DFT results

Calculations on rock salt lanthanum monoselenide ((001)-plane biaxial strain: +0.5%) with PBEsol yield a lowest zone-centre optic mode frequency (negative when imaginary) of 182.6 1/cm.
With r2SCAN, we obtain for W2MoN3 in P-6m2 an average volume per atom of 10.2 Å³ per atom.